| compound | space group | system | functional | result | expt. |
|---|---|---|---|---|---|
| SeTe₂Zn₃ | Cc | - | AMSET without the carriers' screening of phonons (r2SCAN's bands fitted to HSE06's, with spin-orbit coupling) | mobility of holes at 600 K by AMSET 24 cm²/(V s); peak power factor with holes at 600 K by AMSET 12.2 μW/(cm K²); Seebeck coefficient with 10¹⁹ holes per cm³ at 600 K by AMSET 381 μV/K; peak figure of merit with holes at 600 K for an assumed lattice 0.51; mobility of holes at 600 K by AMSET along the second-best axis 21 cm²/(V s); rate at which polar phonons scatter holes in the pure crystal at 600 K 110.7 per ps | - |
| CoGe₃Sr | I4mm | compare: mixture | RPBE against the same mixture relaxed again | energy in RPBE above the mixture of its competing phases -11 meV per atom | - |
| galena (PbS) | Fm-3m | - | hybrid DFT (HSE06) | calculated band gap 0.80 eV | band gap = 0.4 eV (galena) |
| Pb3CdSe4 | R-3m | temperature: 600, bands: hse06, carriers: electrons, doping: 19 | strained cells' stresses (r2SCAN+rVV10) | longitudinal modulus, as AMSET was given it 92 GPa | - |
| Ge₃Se₂Te (10-12) | P3m1 | - | r2SCAN+rVV10 | surface energy 0.35 J/m2 | - |
| AlBeGaTe₄ | I-4 | - | DFT (r2SCAN) | volume 29.1 Å³/atom | - |
| Fe2CoGa | F-43m | - | phonons alone in PBEsol, with the spins held in order, at 300 K | phonon-limited mean free path of electrons at 300 K 17.8 nm; phonon-limited resistivity at 300 K 9.58 μΩ cm | - |
| strontium zinc tungstate (Sr₂ZnWO₆) | I4/m | - | DFT (r2SCAN) | lattice thermal conductivity along a at 300 K by the Boltzmann equation in r2SCAN 1.59 W/(m K); lattice thermal conductivity along b at 300 K by the Boltzmann equation in r2SCAN 1.59 W/(m K); lattice thermal conductivity along c at 300 K by the Boltzmann equation in r2SCAN 1.95 W/(m K); free path beyond which half of the heat is carried at 300 K by the Boltzmann equation in r2SCAN 1.3 nm; mean lattice thermal conductivity with one isotope of each element at 300 K by the Boltzmann equation in r2SCAN 1.71 W/(m K); share of the heat-carrying phonons' scattering that is by four-phonon collisions at 300 K by the Boltzmann equation in r2SCAN 17.6 % | - |
| Ge₂In₇ | P-31m | - | DFT (r2SCAN) | magnetic moment 0.00 μB/atom | - |
| CoPTa (210) | Pnma | - | DFT (r2SCAN) | work function 4.39 eV | - |
| Ba₅LiNb₄O₁₅ | R-3m | - | DFT (r2SCAN) | bulk modulus 132 GPa | - |
| BeK₂Se₂ | Ibam | - | DD-r2SCANH with spin-orbit coupling | excess of the least direct gap over the band gap by DD-r2SCANH 0.09 eV | - |
| BaIn₂Pd₂ | P4/nmm | - | r2SCAN, with independent particles | film's extinction coefficient k at 248 nm 1.56; film's refractive index n at 248 nm 1.35 | - |
| ScHfN2 | R-3m | spin-orbit: if heavy | the bands' velocities (r2SCAN, with PBEsol's spin-orbit correction) | plasma energy in r2SCAN 6.74 eV | - |
| Mn3CoSi4 | R3 | - | OFR2 | calculated band gap 0.00 eV | - |
| K₂LiNbSe₄ | Fddd | - | hybrid DFT (HSE06) | calculated band gap 2.56 eV | - |